{"formula": "Ag1 Ga4 Sc5", "sg": "P4/mmm", "xc": "DFT (r2SCAN)", "enthalpy of formation [eV/atom]": -0.57}